Calculated properties

compound & case & method & remark & 0 K thermochemical threshold energy [eV] \\
\hline
dissociative electron ionisation of an isolated MoO(OH) molecule into MoO⁺, neutral OH and 2 outgoing electrons & - & B2GP-PLYP-D3(BJ)//ωB97X-D3(BJ) & not checked against measurements; a ground state's spin is unsure & 12.42 \\
dissociative electron attachment to gas-phase Al(OH)$_3$ forming OH⁻ and Al(OH)$_2$ & - & ωB97M-V//ωB97X-D3(BJ) & not checked against measurements & 3.86 \\
gas-phase dissociative ionization e⁻ + AlCl3(NCMe) → AlCl3 + MeCN⁺ + 2 e⁻ & NCMe: acetonitrile & r2SCAN-D4//ωB97X-D3(BJ) & not checked against measurements & 12.95 \\
the gas-phase dissociative electron attachment e⁻ + TaEtCl2 → TaCl2⁻ + C2H5 & - & r2SCAN-D4//ωB97X-D3(BJ) & not checked against measurements; a ground state's spin is unsure & 1.54 \\
ionizing collision of an electron with a free CH$_3$CHF$_2$ molecule producing CH$_3$CHF + F⁺ + 2e & parent molecule: 1,1-difluoroethane & CCSD(T)//ωB97X-D3(BJ) & - & 22.50 \\
gas-phase dissociative ionization e⁻ + WCl5(PMe3) → WCl5⁺ + PMe3 + 2 e⁻ & - & PBE0-D3(BJ)//ωB97X-D3(BJ) & not checked against measurements & 10.19 \\
the gas-phase dissociative electron attachment e⁻ + Ru(allyl)2(CO) → Ru(allyl)2⁻ + CO & - & r2SCAN-D4//ωB97X-D3(BJ) & not checked against measurements & 1.08 \\
gas-phase dissociative ionization e⁻ + Ru(CO)4(SMe2) → Ru(CO)4⁺ + Me2S + 2 e⁻ & - & PBE0-D3(BJ)//ωB97X-D3(BJ) & not checked against measurements & 8.62 \\
gas-phase electron–SiH(NH$_2$)$_2$ collision process yielding the Si(NH$_2$)$_2$⁺ fragment ion, a neutral H atom and 2 free electrons & - & B2GP-PLYP-D3(BJ)//ωB97X-D3(BJ) & not checked against measurements & 9.83 \\
the gas-phase dissociative electron attachment e⁻ + MoOCl(OtBu) → MoCl(OtBu)⁻ + O & - & ωB97M-V//ωB97X-D3(BJ) & not checked against measurements & 5.20 \\
the gas-phase dissociative ionization e⁻ + RuO(OH) → Ru(OH)⁺ + O + 2 e⁻ & - & ωB97M-V//ωB97X-D3(BJ) & not checked against measurements; unsure, as CCSD(T) disagrees; a ground state's spin is unsure & 12.76 \\
the gas-phase dissociative electron attachment e⁻ + AlCl2(OMe) → AlCl(OMe) + Cl⁻ & - & CCSD(T)//ωB97X-D3(BJ) & not checked against measurements & 1.51 \\
dissociative electron attachment to gas-phase MoO$_2$Cl$_2$(OH$_2$) producing MoO$_2$Cl$_2$⁻ and H$_2$O & - & ωB97M-V//ωB97X-D3(BJ) & not checked against measurements & -2.43 \\
Cl atom elimination from WCl$_5$(OH) upon gas-phase electron capture to leave the WCl$_4$(OH)⁻ anion & - & ωB97M-V//ωB97X-D3(BJ) & not checked against measurements; far from the other functionals & -1.39 \\
H atom elimination from HfHCl$_3$ upon gas-phase electron capture to leave the HfCl$_3$⁻ anion & - & CCSD(T)//ωB97X-D3(BJ) & not checked against measurements & 1.81 \\
ionizing electron–CoO(OH)$_2$ collision producing CoO(OH) + OH⁺ + 2e in the gas phase & - & PBE0-D3(BJ)//ωB97X-D3(BJ) & not checked against measurements; the double hybrid and the other functionals disagree & 15.10 \\